{"compound": "2-MnP₄", "space_group": "P1̄", "method": "revPBE", "calculated widest band gap in the vicinity of the Fermi level [eV]": 0.422, "calculated E_LUMO − E_HOMO [eV]": 0.422, "experimental value": "MnP4 (monoclinic 8-layer (8L), C2/c): band gap = 0.28 eV (single crystal, thermal gap, twice the resistivity activation energy, resistivity vs temperature)"}
{"compound": "TaAlCSi (112̄0) surface", "space_group": "R3m", "system": "4.5 Å film", "method": "AM05", "density of states N(E) averaged over approximately EF ± 0.2 eV [states/eV per atom]": 0.445}
{"compound": "RbCsSBr₃I₃", "space_group": "R3m", "method": "DFT (PBEsol)", "formation energy from the elements [eV per atom]": -0.91}
{"compound": "Ti₅C₂N₃", "space_group": "C2/m", "system": "substitutional phosphorus impurity at the carbon site, 1 in 6", "method": "WC", "remark": "doubtful: it includes the strain energy of another functional's geometry", "substitution energy [eV]": 1.84}
{"compound": "pyrite-type RuSe₂ (001) surface", "system": "5.9 Å film", "method": "r2SCAN meta-GGA", "electron affinity [eV]": 4.34}
{"compound": "S", "space_group": "P3₁21", "system": "bismuth on a lattice site, 1 in 27", "method": "vdW-DF-cx", "remark": "doubtful: it includes the strain energy of another functional's geometry", "substitution energy [eV]": 0.61}
{"compound": "Si2CGe", "space_group": "P3m1", "system": "(11-20) surface, 5.2 Å film", "method": "PBE+D3(BJ)", "vacuum work function [eV]": 5.07}
{"compound": "Bi₂Te₃", "space_group": "R3̄m", "system": "nanosheet, 1 layer", "method": "SevenNet-0+D3(BJ) (machine-learned potential)", "cleavage energy Ecl [J/m2]": 0.42}
{"compound": "SnHfS₄", "space_group": "C2/m", "system": "nanosheet, 3 layers", "method": "PBE+D3(BJ)", "mean NN distance [Å]": 2.549, "vertical distance between the top and bottom atoms [Å]": 14.62, "mean interlayer d-spacing [Å]": 5.837}
{"compound": "BiSbSeTe₂", "space_group": "R3m", "method": "HSE06 hybrid DFT", "calculated band gap [eV]": 0.47}
{"compound": "ordered Sc₀.₅Ga₀.₂₅Al₀.₂₅N", "space_group": "I4̄", "method": "DFT (PBE)", "remark": "doubtful: it includes the strain energy of another functional's geometry", "formation energy from the elements [eV per atom]": -1.21}
{"compound": "CuSrP (112̄0) surface", "space_group": "P6₃/mmc", "system": "6.2 Å film", "method": "r2SCAN meta-GGA", "electron affinity [eV]": 3.17}
{"compound": "Cu₄RbS₃", "space_group": "P4/mmm", "system": "neutral copper self-interstitial, 32-atom cell, from the pure elements", "method": "DFT-LDA", "remark": "doubtful: it includes the strain energy of another functional's geometry", "formation energy E_f [eV]": 0.27}
{"compound": "SnCdSb₂", "space_group": "R3m", "system": "neutral cadmium on the antimony site (next to 3 Cd and 1 Sn), 28-atom cell", "method": "DFT (PBE)", "density of states N(E) averaged over approximately EF ± 0.4 eV [states/eV per atom]": 0.219}
{"compound": "Cr₂CuSe₄", "space_group": "I4₁/amd", "system": "substitutional zinc impurity at the copper site, 1 in 4", "method": "DFT (PBEsol)", "substitution energy [eV]": -0.55}
{"compound": "ordered Hf₀.₇₅Ti₀.₂₅O₂ (010) surface", "space_group": "Immm", "system": "10.0 Å film", "method": "HSEsol", "ionisation energy [eV]": 8.37}